Simulation summary

Formula  Symmetry  System  Theory  Result
LiNbO3-type ZnSnO3  #161  Sc_Zn center, 1 in every 8 substituted  PET-MAD-S 1.6+D3(BJ) (machine-learned potential)  energy of substitution -4.90 eV
ScZrN2  #123  W_Sc center, 10% W doping  HSE12s  electronic DOS in a window of about ±0.4 eV centered on the Fermi energy 0.190 states/eV per atom